Calculated properties

Q: What does AM05 give for HfTiN2 [Pmmn]?
A: The average DOS within approximately ±0.2 eV of the Fermi level is 0.362 states/eV per atom.

Q: What does DFT-LDA give for 1T-HfS2 [P-3m1] (+1.5% biaxial strain in the (0001) plane, other dimensions held)?
A: The energy relative to the unstrained structure is 5.311 meV/atom and the half-trace of the in-plane stress tensor (compression negative) is 2.659 GPa.

Task: estimate the r2SCAN meta-GGA result for SrPd2Pt2Ag [Imm2].
Answer: lowest q = 0 optical phonon frequency ν_opt (minus sign if imaginary) 55.36 1/cm

Task: estimate the r2SCAN meta-GGA result for RbAgAlF6 [C2] (remark: without LO-TO splitting).
Answer: top zone-centre optical mode 617 1/cm

Task: estimate the GAM result for YAu2Si2 [I4/mmm] (under +6.75% shear between [110] and [001]).
Answer: lowest q = 0 optical phonon frequency ν_opt (minus sign if imaginary) 76.26 1/cm

Task: estimate the PBEsol+DMFT result for Fe [Fm-3m] (at 5 GPa).
Answer: max. long-lived d moment (PM state) 0.582 Bohr magnetons, max. d-shell μ_inst 1.899 Bohr magnetons and QP mass enhancement 1.858

Task: estimate the HSE06 hybrid DFT result for RaMgPH [P3m1] (under biaxial strain of -0.5% in the (0001) plane) (remark: without LO-TO splitting).
Answer: top zone-centre optical mode 1027 1/cm

Q: What does r2SCAN meta-GGA give for MoTaNbC3 [P-3m1]?
A: The E_form is -0.45 eV atom⁻¹.

Task: estimate the DFT-LDA result for HfW2N2 [Immm].
Answer: E_form -1.08 eV atom⁻¹

Q: What does SevenNet-0 (machine-learned potential) give for TlInCl3 [R3]?
A: The Hill-averaged shear modulus G_H is 3.75 GPa, the isotropic Young's modulus in the Voigt–Reuss–Hill (VRH) scheme is 10.58 GPa, the C11 is 28.96 GPa, the C12 is 22.68 GPa, the C13 is 16.57 GPa and the C33 is 18.66 GPa.

Q: What does r2SCAN meta-GGA give for SnGe3O4 [P1] (under biaxial strain of +2.25% in the (001) plane)?
A: The calculated direct gap E_g,dir is 1.871 eV.

Q: What does SevenNet-0+D3(BJ) (machine-learned potential) give for TiSnPtS6 [R3] (remark: doubtful: it relaxed to a cell whose proportions differ from the given one's by over 8%)?
A: The Hill-averaged shear modulus G_H is 13.09 GPa, the isotropic Young's modulus in the Voigt–Reuss–Hill (VRH) scheme is 35.68 GPa, the C11 is 103.4 GPa, the C12 is 42.99 GPa, the C13 is 25.40 GPa and the C33 is 43.09 GPa.